Calculated properties

- cubic gold [#225]: DFT-PBE density of states within about 0.2 eV of the Fermi energy 0.294 states/eV per atom, average electron speed at the Fermi level 13.12 10⁵ m/s
- cubic rubidium bromide [#225], at the lattice parameters of RbI: DFT-PBEsol mean nearest-neighbour distance 3.647 angstrom, mean distance between the bromine site and the 6 closest atoms 3.647 angstrom